r2SCAN+rVV10 run on substrate-free ZrO2 film 12 cation layers thick, cut parallel to the (011) plane of the antipolar Pbca crystal, indexed on a 10.1 × 5.3 × 5.1 Å cell, bare (remark: not checked against measurements) finished: mean surface M–(μ_2-O) bond distance = 2.02 Å, average Bader charge of 2-fold coordinated surface O = -1.27 e, mean surface M–(μ_3-O) bond distance = 2.15 Å, average Bader charge of 3-fold coordinated surface O = -1.33 e
r2SCAN+rVV10 run on m-HfO2 (010) slab in vacuum (P21/c, 6 cation layers), with 1 × (O added as a peroxide) on each face per 26 Å² cell (remark: not checked against measurements) finished: mean surface M–(μ_2-O) bond distance = 1.97 Å, average Bader charge of 2-fold coordinated surface O = -1.22 e, mean surface M–(μ_4-O) bond distance = 2.20 Å, average Bader charge of 4-fold coordinated surface O = -1.35 e, mean bond length of peroxide O bound to 2 cations (at the surface) = 2.16 Å, mean Bader charge of peroxide O bound to 2 cations (at the surface) = -0.66 e